First-principles data

RhPt6Ge (No. 225) by r2SCAN → density 18.58 g/cm³, cohesive energy 5.55 eV/atom, states at Fermi level 1.064 per eV per atom